First-principles data

Q: What does r²SCAN+SOC give for Nb4InSiC2 in No. 187?
A: The DOS within ~0.4 eV of EF is 0.420 states/eV per atom.